DFT-r2SCAN predicts that He interstitial at the Lomer dislocation in Ge (Fd-3m) (Burgers vector 1/2⟨110⟩, line along ⟨110⟩, glide plane (001), core structure: 5/7 ring, one defect per 16.1 Å of line) (remark: the crystal between the cell's cores is strongly sheared) has a nearest-neighbour distance of He in the bulk, charge state 0 of 2.51 Å, a Lowdin charge of He, bulk defect in charge state 0 of 0.05 e and a bulk defect relaxation volume (q = 0) of 4.7 Å³.